Simulation summary

Formula & System & Functional & Remark & Result \\
\hline
a-GaZnO (Ga:Zn = 1:2) & Zn atom (bonded to 4 O; 2.49 Å from the defect) at interstitial H (charge -1; as a hydroxyl; nearest metals Zn at 2.4 Å, Ga at 2.5 Å, Zn at 2.5 Å, Zn at 2.5 Å and Ga at 3.0 Å) & LAK on r2SCAN geometries & such values missed their lab check; a learned potential made the glass; metals trap two of the electrons, and in HSE06 such forms are almost never as stable as charge +1 & C_Q (e²qQ/h) of ⁶⁷Zn 22.0 MHz \\
amorphous multicomponent oxide with In, Ga and Zn cations in a mole ratio of 4:2:3 & Zn atom (bonded to 4 O at 1.89 to 2.00 Å), melt-quench model no. 4, without defects & HSE06 on r2SCAN geometries & such values missed their lab check; a learned potential made the glass & C_Q (e²qQ/h) of ⁶⁷Zn 36.7 MHz \\
amorphous Ga-Zn oxide (Ga:Zn = 1:1) & Zn atom (bonded to 5 O at 1.90 to 2.37 Å), defect-free, quenched sample 1 & DFT (r2SCAN) & such values missed their lab check; a learned potential made the glass & C_Q (e²qQ/h) of ⁶⁷Zn -25.9 MHz; electric-field-gradient (EFG) asymmetry η 0.50 \\
amorphous multicomponent oxide with In, Ga and Zn cations in a mole ratio of 2:1:3 & Zn atom (bonded to 5 O; 2.94 Å from the defect) at interstitial H (charge +1; as a hydroxyl; nearest metals Zn at 2.5 Å, In at 2.7 Å, In at 2.7 Å, In at 2.7 Å and Zn at 2.9 Å) & HSE06 on r2SCAN geometries & such values missed their lab check; a learned potential made the glass; includes a lasting rearrangement of the glass & C_Q (e²qQ/h) of ⁶⁷Zn 14.0 MHz \\
a-InGaZnO4 at a low density of 5.53 g/cm³ & Zn atom (bonded to 4 O; 3.97 Å from the defect) at interstitial H (charge -1; as a hydroxyl; nearest metals Ga at 2.3 Å, Zn at 2.4 Å, Zn at 2.7 Å, Ga at 2.8 Å and In at 2.9 Å) & LAK on r2SCAN geometries & such values missed their lab check; a learned potential made the glass; metals trap two of the electrons, and in HSE06 such forms are almost never as stable as charge +1 & C_Q (e²qQ/h) of ⁶⁷Zn 18.4 MHz \\
amorphous multicomponent oxide with In, Ga and Zn cations in a mole ratio of 1:1:2 & Zn atom (bonded to 3 O; to 4 O without the defect; 1.60 Å from the defect) at an O vacancy holding one H (charge -1; as H on metal; the missing O was bonded to 2 In and 2 Zn; nearest metals Zn at 1.6 Å, In at 1.9 Å, Zn at 2.3 Å, In at 2.8 Å and Zn at 3.5 Å) & DFT (r2SCAN) & such values missed their lab check; a learned potential made the glass; metals trap two of the electrons, and in HSE06 such forms are almost never as stable as charge +1 & C_Q (e²qQ/h) of ⁶⁷Zn -13.9 MHz; electric-field-gradient (EFG) asymmetry η 0.66 \\
amorphous multicomponent oxide with In, Ga and Zn cations in a mole ratio of 3:1:1 & Zn atom (bonded to 4 O at 1.96 to 2.04 Å), melt-quench model no. 4, without defects & r2SCAN with semicore states & such values missed their lab check; a learned potential made the glass & C_Q (e²qQ/h) of ⁶⁷Zn 21.7 MHz \\
amorphous multicomponent oxide with In, Ga and Zn cations in a mole ratio of 1:3:6 & Zn atom (bonded to 4 O; 3.48 Å from the defect) at an O vacancy (charge +2; the missing O was bonded to 2 Ga and 1 Zn; nearest metals Ga at 1.8 Å, Zn at 2.0 Å, Ga at 2.7 Å, Zn at 3.0 Å and Zn at 3.5 Å) & DFT (r2SCAN) & such values missed their lab check; a learned potential made the glass; includes a lasting rearrangement of the glass; the sign means little, as η is near 1 & C_Q (e²qQ/h) of ⁶⁷Zn 21.2 MHz; electric-field-gradient (EFG) asymmetry η 0.90 \\
a-InZnO (In:Zn = 1:3) & Zn atom (bonded to 5 O; to 3 O without the defect; 3.49 Å from the defect) at interstitial H (charge -1; as H on metal; nearest metals Zn at 1.7 Å, Zn at 1.7 Å, In at 2.6 Å, Zn at 2.8 Å and Zn at 3.0 Å) & HSE06 on r2SCAN geometries & such values missed their lab check; a learned potential made the glass; usually not the lowest form at this charge; includes a lasting rearrangement of the glass & C_Q (e²qQ/h) of ⁶⁷Zn 15.3 MHz \\
amorphous multicomponent oxide with In, Ga and Zn cations in a mole ratio of 4:1:1 & Zn atom (bonded to 5 O; 3.69 Å from the defect) at interstitial H (charge -1; as H on metal; nearest metals Zn at 1.8 Å, In at 1.8 Å, In at 2.8 Å, Ga at 2.9 Å and In at 3.0 Å) & HSE06 on r2SCAN geometries & such values missed their lab check; a learned potential made the glass; usually not the lowest form at this charge & C_Q (e²qQ/h) of ⁶⁷Zn 33.1 MHz \\
a-InZnO (In:Zn = 1:1) & Zn atom (bonded to 4 O; 3.89 Å from the defect) at an O vacancy holding two H (charge 0; as two H on metals; the missing O was bonded to 2 In and 1 Zn; nearest metals Zn at 1.9 Å, In at 2.0 Å, In at 2.1 Å, In at 3.1 Å and In at 3.4 Å) & DFT (r2SCAN) & such values missed their lab check; a learned potential made the glass; includes a lasting rearrangement of the glass & C_Q (e²qQ/h) of ⁶⁷Zn 23.0 MHz; electric-field-gradient (EFG) asymmetry η 0.37 \\
a-InZnO (In:Zn = 1:5) & Zn atom (bonded to 4 O; 3.86 Å from the defect) at an O vacancy holding one H (charge -1; as H on metal; the missing O was bonded to 1 In and 3 Zn; nearest metals Zn at 1.8 Å, Zn at 2.2 Å, In at 2.3 Å, Zn at 2.5 Å and Zn at 3.1 Å) & LAK on r2SCAN geometries & such values missed their lab check; a learned potential made the glass; it may ionize in a larger cell; metals trap two of the electrons, and in HSE06 such forms are almost never as stable as charge +1 & C_Q (e²qQ/h) of ⁶⁷Zn -22.1 MHz \\
amorphous multicomponent oxide with In, Ga and Zn cations in a mole ratio of 3:1:2 & Zn atom (bonded to 6 O; to 4 O without the defect; 2.42 Å from the defect) at interstitial H (charge +1; as a hydroxyl; nearest metals Zn at 2.4 Å, In at 2.5 Å, Ga at 2.6 Å, Ga at 2.9 Å and In at 2.9 Å) & DFT (r2SCAN) & such values missed their lab check; a learned potential made the glass; includes a lasting rearrangement of the glass; the sign means little, as η is near 1 & C_Q (e²qQ/h) of ⁶⁷Zn -18.1 MHz; electric-field-gradient (EFG) asymmetry η 0.98 \\
amorphous multicomponent oxide with In, Ga and Zn cations in a mole ratio of 5:1:6 & Zn atom (bonded to 4 O; 2.52 Å from the defect) at interstitial H (charge +1; as a hydroxyl; nearest metals Zn at 2.2 Å, Zn at 2.5 Å, In at 2.6 Å, In at 2.7 Å and Ga at 2.9 Å) & HSE06 on r2SCAN geometries & such values missed their lab check; a learned potential made the glass & C_Q (e²qQ/h) of ⁶⁷Zn 29.5 MHz \\
amorphous multicomponent oxide with In, Ga and Zn cations in a mole ratio of 2:1:2 & Zn atom (bonded to 4 O at 1.88 to 2.17 Å), melt-quench model no. 1, without defects & DFT (r2SCAN) & such values missed their lab check; a learned potential made the glass & C_Q (e²qQ/h) of ⁶⁷Zn -27.1 MHz; electric-field-gradient (EFG) asymmetry η 0.65 \\
amorphous In-Ga-Zn oxide (In:Ga:Zn = 1:1:4) & Zn atom (bonded to 4 O; 3.55 Å from the defect) at interstitial H (charge -1; as a hydroxyl; nearest metals In at 2.4 Å, Zn at 2.5 Å, In at 2.6 Å, Zn at 2.6 Å and Ga at 3.5 Å) & DFT (r2SCAN) & such values missed their lab check; a learned potential made the glass; it may ionize in a larger cell; metals trap two of the electrons, and in HSE06 such forms are almost never as stable as charge +1 & C_Q (e²qQ/h) of ⁶⁷Zn 10.7 MHz; electric-field-gradient (EFG) asymmetry η 0.57 \\
amorphous multicomponent oxide with In, Ga and Zn cations in a mole ratio of 1:3:2 & Zn atom (bonded to 4 O; 3.15 Å from the defect) at interstitial H (charge +1; as a hydroxyl; nearest metals Ga at 2.3 Å, Zn at 2.7 Å, In at 2.7 Å, Ga at 2.9 Å and In at 2.9 Å) & HSE06 on r2SCAN geometries & such values missed their lab check; a learned potential made the glass & C_Q (e²qQ/h) of ⁶⁷Zn -21.0 MHz \\
amorphous multicomponent oxide with In, Ga and Zn cations in a mole ratio of 2:2:1 & Zn atom (bonded to 4 O; 3.17 Å from the defect) at interstitial H (charge -1; as H on metal; nearest metals Ga at 1.7 Å, Zn at 1.8 Å, Zn at 2.7 Å, Ga at 3.0 Å and Ga at 3.1 Å) & LAK on r2SCAN geometries & such values missed their lab check; a learned potential made the glass; usually not the lowest form at this charge & C_Q (e²qQ/h) of ⁶⁷Zn -19.6 MHz \\
a-GaZnO (Ga:Zn = 1:5) & Zn atom (bonded to 4 O; 3.67 Å from the defect) at an O vacancy holding one H (charge +1; as H on metal; the missing O was bonded to 4 Zn; nearest metals Zn at 1.7 Å, Zn at 2.1 Å, Zn at 2.8 Å, Zn at 3.2 Å and Zn at 3.6 Å) & LAK on r2SCAN geometries & such values missed their lab check; a learned potential made the glass; includes a lasting rearrangement of the glass & C_Q (e²qQ/h) of ⁶⁷Zn -12.7 MHz \\
amorphous multicomponent oxide with In, Ga and Zn cations in a mole ratio of 5:1:3 & Zn atom (bonded to 4 O; 3.54 Å from the defect) at an O vacancy holding one H (charge -1; as H on metal; the missing O was bonded to 1 Ga and 2 Zn; nearest metals In at 1.6 Å, In at 1.8 Å, Zn at 1.9 Å, Zn at 3.5 Å and In at 3.6 Å) & HSE06 on r2SCAN geometries & such values missed their lab check; a learned potential made the glass; it may ionize in a larger cell; metals trap two of the electrons, and in HSE06 such forms are almost never as stable as charge +1 & C_Q (e²qQ/h) of ⁶⁷Zn 28.5 MHz \\
a-InZnO (In:Zn = 1:2) & Zn atom (bonded to 5 O; to 4 O without the defect; 3.81 Å from the defect) at an O vacancy (charge +2; the missing O was bonded to 1 In and 3 Zn; nearest metals In at 2.3 Å, Zn at 2.4 Å, Zn at 2.5 Å, Zn at 2.7 Å and Zn at 3.3 Å) & LAK on r2SCAN geometries & such values missed their lab check; a learned potential made the glass & C_Q (e²qQ/h) of ⁶⁷Zn -10.1 MHz \\